Simulation summary

Within PBE+D3, a neutral missing Te atom (V_Te) (next to 2 Bi) in monoclinic BiSb3Te6 [Cm, monoclinic] (30-atom cell) (remark: doubtful: the average over energy may be far from the value at the Fermi level itself, and can even change the other way) is found to have a mean density of states in a window of roughly ±0.4 eV centred on E_F of 0.183 states/eV per atom.
Fe3Co2Ni7 [P2/m] was studied in PBEsol, where its mean density of states in a window of roughly ±0.4 eV centred on E_F equals 0.813 states/eV per atom, its near-E_F spin polarization equals -47.96 % and its maximum local spin moment equals 2.736 Bohr magnetons.
A15 Mo3Al [Pm-3n] was studied in PBE, where its mean density of states in a window of roughly ±0.4 eV centred on E_F equals 0.441 states/eV per atom.
trigonal Mo3VN4 [P-3m1, trigonal] was studied in PBEsol, where its mean density of states in a window of roughly ±0.4 eV centred on E_F equals 0.421 states/eV per atom.
A neutral missing Ta atom (V_Ta) (site 1 of 2) in 6R-TaS2 (24-atom cell) was studied in r2SCAN+rVV10, where its mean density of states in a window of roughly ±0.4 eV centred on E_F equals 0.485 states/eV per atom.
Re substituting for W (site 1 of 2) in W2MoVS8 [Pmm2] (1 in 4) was studied in PBE+D3(BJ), where its mean density of states in a window of roughly ±0.4 eV centred on E_F equals 0.244 states/eV per atom.
Within r2SCAN, a neutral B vacancy in β-MoB [Cmcm] (28-atom cell) is found to have a mean density of states in a window of roughly ±0.4 eV centred on E_F of 0.406 states/eV per atom.
Within PBEsol, orthorhombic Co2NiSi6 [Immm, orthorhombic] is found to have a mean density of states in a window of roughly ±0.4 eV centred on E_F of 0.230 states/eV per atom.
Within PBEsol, an O atom occupying a N lattice site (O_N) (site 4 of 6) in trigonal TiHfN2 [P3m1, trigonal] (16.7% O) is found to have a mean density of states in a window of roughly ±0.4 eV centred on E_F of 0.378 states/eV per atom.
orthorhombic RuB2 was studied in rev-vdW-DF2, where its mean density of states in a window of roughly ±0.4 eV centred on E_F equals 0.256 states/eV per atom.
Within r2SCAN, IrO2 [Pa-3] is found to have a mean density of states in a window of roughly ±0.4 eV centred on E_F of 0.616 states/eV per atom.
trigonal Pb2Ag5O6 [P-31m, trigonal] was studied in PBEsol, where its mean density of states in a window of roughly ±0.4 eV centred on E_F equals 0.115 states/eV per atom.
Within vdW-DF2, a K atom occupying a Ba lattice site (K_Ba) in tetragonal Cu3LaBa2O6 [P4/mmm, tetragonal] (1 in 4) (remark: doubtful) is found to have a mean density of states in a window of roughly ±0.4 eV centred on E_F of 0.409 states/eV per atom.
Within revTPSS, trigonal MoSi4C5 [P3m1, trigonal] is found to have a mean density of states in a window of roughly ±0.4 eV centred on E_F of 0.233 states/eV per atom.
A neutral missing Ag atom (V_Ag) in tetragonal BiAgK2Sb2 [P-4m2, tetragonal] (24-atom cell) was studied in PBEsol (remark: doubtful), where its mean density of states in a window of roughly ±0.4 eV centred on E_F equals 0.313 states/eV per atom.
Within PBEsol, α-Ta2C [P-3m1] is found to have a mean density of states in a window of roughly ±0.4 eV centred on E_F of 0.273 states/eV per atom.
Within PBE, a Ge atom occupying a Ru lattice site (Ge_Ru) in trigonal Ru2Nb3Ta3C4 [P-3m1, trigonal] (25% Ge) is found to have a mean density of states in a window of roughly ±0.4 eV centred on E_F of 0.531 states/eV per atom.
Within PBEsol, Si substituting for Ga in Li2AuGa [F-43m] (1 in 8) is found to have a mean density of states in a window of roughly ±0.4 eV centred on E_F of 0.295 states/eV per atom.
MoCrB4 [R-3m] was studied in LDA, where its mean density of states in a window of roughly ±0.4 eV centred on E_F equals 0.363 states/eV per atom.
trigonal Ni2CoAl6 [P-31m, trigonal] was studied in PBEsol, where its mean density of states in a window of roughly ±0.4 eV centred on E_F equals 0.581 states/eV per atom and its mixing energy relative to Al2Ni and Al2Co in the P-3m1 structure equals 8.275 meV atom⁻¹.
hexagonal Al2B2PN3 [P-6m2, hexagonal] was studied in rVV10, where its mean density of states in a window of roughly ±0.4 eV centred on E_F equals 0.090 states/eV per atom.
A Ga atom occupying a Ge lattice site (Ga_Ge) (site 2 of 5) in monoclinic Ge5Si3C4 [Pm, monoclinic] (10% Ga) was studied in LDA, where its mean density of states in a window of roughly ±0.4 eV centred on E_F equals 0.074 states/eV per atom.
monoclinic Ti2ZrHf2N5 [C2/m, monoclinic] was studied in r2SCAN+SOC, where its mean density of states in a window of roughly ±0.4 eV centred on E_F equals 0.383 states/eV per atom.
Within PBE, Zr substituting for Lu in B2 LuAu [Pm-3m] (6.25% Zr) is found to have a mean density of states in a window of roughly ±0.4 eV centred on E_F of 0.584 states/eV per atom.
A 2D sheet of Re2WS6 was studied in PBE (remark: doubtful), where its mean density of states in a window of roughly ±0.4 eV centred on E_F equals 0.675 states/eV per atom and its near-E_F spin polarization equals 17.25 %.
orthorhombic MoWSi4 [Cmmm, orthorhombic] was studied in PBE, where its mean density of states in a window of roughly ±0.4 eV centred on E_F equals 0.120 states/eV per atom.
Within r2SCAN, an Ag atom occupying a Cu lattice site (Ag_Cu) in B2 CuPd [Pm-3m, cubic] (1 in 16) is found to have a mean density of states in a window of roughly ±0.4 eV centred on E_F of 0.579 states/eV per atom.
Within PBEsol, a neutral missing Mg atom (V_Mg) (14-fold site) in trigonal AuLi2Mg3 [P-3m1, trigonal] (36-atom cell) is found to have a mean density of states in a window of roughly ±0.4 eV centred on E_F of 0.373 states/eV per atom.
tetragonal Al6CuAuLa2 [P4mm, tetragonal] was studied in r2SCAN, where its mean density of states in a window of roughly ±0.4 eV centred on E_F equals 0.260 states/eV per atom.
Within WC, a 2D sheet of SnGeTe4 is found to have a mean density of states in a window of roughly ±0.4 eV centred on E_F of 0.653 states/eV per atom.
MoPt [P-6m2] (under -1% of biaxial strain in the (0001) plane) was studied in PBE, where its mean density of states in a window of roughly ±0.4 eV centred on E_F equals 0.770 states/eV per atom.
Within PBEsol, a neutral Li vacancy in LiPdGa2 [Fm-3m] (32-atom cell) is found to have a mean density of states in a window of roughly ±0.4 eV centred on E_F of 0.250 states/eV per atom.